DFT results

r2SCAN+rVV10 run on (0001)-oriented wurtzite-type AlN between Ru(0001) electrodes at zero bias, 8 cation planes thick, hcp Ru strained to fit the film, abrupt single-domain model, with 1/3 H added for each outermost cation at its top interface, polarized toward the top interface (remark: not checked against measurements) finished: out-of-plane zero-field polarization of the structure at the film center, relative to the layered hexagonal phase = 135.4 μC/cm2, electric displacement at the centre of the film = 135.7 μC/cm2, perpendicular strain ε⊥ at the centre of the film, measured from bulk with the same in-plane lattice = 0.0 %, mean bulk cation–anion polar displacement along the out-of-plane direction = 0.59 Å